DFT results

formula  space group  case  functional  remark  result
NiIn2Te4  I-4  Sb substituting for Te, 1 in 20  r2SCAN  doubtful: the cells may be in different spin or electronic states, so their differences needn't come from the stated change  average distance from the dopant site to its nearest neighbor 2.453 Å
tetragonal yttrium dicarbide  -  oxygen replacing carbon (OC), 1 in 16  r2SCAN  doubtful  average distance from the dopant site to its nearest neighbor 1.426 Å
monoclinic AgNCO  P2₁/m  germanium replacing oxygen (GeO), 1 in 8  r2SCAN+D3(BJ)  -  average distance from the dopant site to its nearest neighbor 1.926 Å; volume change per atom 6.351 %
trigonal SrGaSiH  P3m1  germanium replacing gallium (GeGa), 1 in 9  r2SCAN  doubtful  average distance from the dopant site to its nearest neighbor 1.706 Å
monoclinic K₂TeSe₃  P2₁/c  antimony replacing selenium (SbSe) (site 3 of 3), 1 in 12  r2SCAN  -  average distance from the dopant site to its nearest neighbor 2.520 Å; volume change per atom 1.338 %
trigonal InSiTe₃  P-31m  ruthenium replacing tellurium (RuTe), 5.56% Ru  r2SCAN+rVV10  -  average distance from the dopant site to its nearest neighbor 2.282 Å; volume change per atom -5.576 %
Cu2C3S3  P-1  substitutional rhenium on the sulfur site (site 1 of 3), 1 in 12  PBEsol  -  average distance from the dopant site to its nearest neighbor 1.983 Å; volume change per atom -4.320 %
rhombohedral CdTlN₃O₆  R3  selenium replacing oxygen (SeO) (site 1 of 2), 16.7% Se  HSE06  doubtful  average distance from the dopant site to its nearest neighbor 1.848 Å